Calculated properties

At the r2SCAN+rVV10 level, CaPaCl<sub>6</sub> in R-3, no. 148 shows a volume per atom of 28.7 Å^3/atom.
According to DFT (r2SCAN), Ca<sub>2</sub>ZnRhO<sub>5</sub> in Cmc2<sub>1</sub>, no. 36 has a volume per atom of 11.5 Å^3/atom.
At the DFT (r2SCAN) level, Ta<sub>5</sub>Ge<sub>3</sub>C in P6<sub>3</sub>/mcm, no. 193 shows a volume per atom of 15.1 Å^3/atom.
According to DFT (r2SCAN), Hf<sub>2</sub>MoGa in P4/mmm, no. 123 has a volume per atom of 18.3 Å^3/atom.